At the r2SCAN+rVV10 level, boron monosulfide (BS) [#166] shows an out-of-plane distance between a layer's outermost nuclei of 3.37 Å, a strain ε of the layer when freed from the bulk of 0.0 %, a centre-to-centre layer separation in the crystal of 6.81 Å and a closest interlayer contact distance of 3.87 Å. According to r2SCAN+rVV10, Al₂Si₂O₅(OH)₄ [#9] has an out-of-plane distance between a layer's outermost nuclei of 5.25 Å, a centre-to-centre layer separation in the crystal of 7.08 Å and a closest interlayer contact distance of 1.93 Å. According to r2SCAN+rVV10, Ca₄InN [#63] has an out-of-plane distance between a layer's outermost nuclei of 6.64 Å, a centre-to-centre layer separation in the crystal of 8.90 Å and a closest interlayer contact distance of 3.49 Å. According to r2SCAN+rVV10, magnesium fluorosulfate (MgS₂O₆F₂) [#147] has an out-of-plane distance between a layer's outermost nuclei of 6.18 Å, a strain ε of the layer when freed from the bulk of -0.6 %, a centre-to-centre layer separation in the crystal of 6.52 Å and a closest interlayer contact distance of 2.93 Å. According to r2SCAN+rVV10, VSb3Se8 [R-3m] has an out-of-plane distance between a layer's outermost nuclei of 3.34 Å, a strain ε of the layer when freed from the bulk of -0.2 %, a centre-to-centre layer separation in the crystal of 6.18 Å and a closest interlayer contact distance of 3.64 Å. At the r2SCAN+rVV10 level, Pb₂CdO₂IBr [#8] shows an out-of-plane distance between a layer's outermost nuclei of 4.27 Å, a centre-to-centre layer separation in the crystal of 6.89 Å and a closest interlayer contact distance of 3.77 Å. At the r2SCAN+rVV10 level, InGeTe3 [R-3] shows an out-of-plane distance between a layer's outermost nuclei of 3.80 Å, a strain ε of the layer when freed from the bulk of 0.0 %, a centre-to-centre layer separation in the crystal of 7.20 Å and a closest interlayer contact distance of 4.12 Å. According to r2SCAN+U+rVV10, Mn₂PdO₆ [#12] has an out-of-plane distance between a layer's outermost nuclei of 1.98 Å, a strain ε of the layer when freed from the bulk of -0.3 %, a centre-to-centre layer separation in the crystal of 4.37 Å and a closest interlayer contact distance of 2.85 Å. According to r2SCAN+rVV10, BaNiZn [P4/nmm] has an out-of-plane distance between a layer's outermost nuclei of 4.81 Å, a strain ε of the layer when freed from the bulk of -1.3 %, a centre-to-centre layer separation in the crystal of 8.04 Å and a closest interlayer contact distance of 4.58 Å. At the r2SCAN+rVV10 level, BaSrAs [#156] shows an out-of-plane distance between a layer's outermost nuclei of 3.35 Å, a strain ε of the layer when freed from the bulk of 0.0 %, a centre-to-centre layer separation in the crystal of 7.86 Å and a closest interlayer contact distance of 5.25 Å. According to r2SCAN+rVV10, platinum(IV) fluoride (PtF₄) [#64] has an out-of-plane distance between a layer's outermost nuclei of 2.85 Å, a centre-to-centre layer separation in the crystal of 4.65 Å and a closest interlayer contact distance of 2.72 Å. At the r2SCAN+rVV10 level, MnIrSe₄ [#10] shows an out-of-plane distance between a layer's outermost nuclei of 3.00 Å, a strain ε of the layer when freed from the bulk of -3.1 %, a centre-to-centre layer separation in the crystal of 5.30 Å and a closest interlayer contact distance of 3.24 Å. At the r2SCAN+rVV10 level, Ca4AgN [Cmcm] shows an out-of-plane distance between a layer's outermost nuclei of 6.67 Å, a centre-to-centre layer separation in the crystal of 9.50 Å and a closest interlayer contact distance of 3.71 Å. According to r2SCAN+rVV10, InZrS₂ [#156] has an out-of-plane distance between a layer's outermost nuclei of 5.74 Å, a strain ε of the layer when freed from the bulk of 0.5 %, a centre-to-centre layer separation in the crystal of 8.64 Å and a closest interlayer contact distance of 3.44 Å. At the r2SCAN+rVV10 level, ordered BaIrSn₀.₅Si₀.₅ [#99] shows an out-of-plane distance between a layer's outermost nuclei of 5.71 Å, a strain ε of the layer when freed from the bulk of 0.0 %, a centre-to-centre layer separation in the crystal of 9.73 Å and a closest interlayer contact distance of 4.93 Å. At the r2SCAN+rVV10 level, WO(SO₄)₂ [#14] shows an out-of-plane distance between a layer's outermost nuclei of 6.62 Å, a centre-to-centre layer separation in the crystal of 6.14 Å and a closest interlayer contact distance of 2.81 Å.